Calculated properties

| Formula | Symmetry | Theory | Result |
|---|---|---|---|
| P1 Pd1 Si1 | C2/m | DFT (r2SCAN) | interband ε2 (0.5 eV) 5.4; interband ε2 (0.75 eV) 7.0; interband ε2 (1 eV) 8.3; interband ε2 (1.25 eV) 10; interband ε2 (1.5 eV) 14; interband ε2 (2 eV) 15 |
| Ga1 Mg3 Y3 Zn2 | P-62m | DFT (r2SCAN) | interband ε2 (3 eV) 7.9; interband ε2 (5 eV) 6.4 |
| Ag2 Er1 In1 | Fm-3m | DFT (r2SCAN) | interband ε2 (0.5 eV) 17; interband ε2 (0.75 eV) 12; interband ε2 (1 eV) 21; interband ε2 (1.25 eV) 24; interband ε2 (1.5 eV) 21; interband ε2 (2 eV) 23 |
| Mo1 V3 Zr2 | R-3m | DFT (r2SCAN) | interband ε2 (0.5 eV) 87; interband ε2 (0.75 eV) 59; interband ε2 (1 eV) 45; interband ε2 (1.25 eV) 39; interband ε2 (1.5 eV) 37; interband ε2 (2 eV) 37 |